Calculated properties

At the r²SCAN+rVV10 level, single Sr atom on unsupported graphene with a six-carbon hole (one ring) functionalized with H, one per rim atom on all 6 rim atoms (saddle-point geometry for through-sheet diffusion) (remark: the spin state depends on the k-mesh) shows a Sr magnetic moment (Hirshfeld) of 0.19 Bohr magnetons and a total magnetisation of 1.96 Bohr magnetons.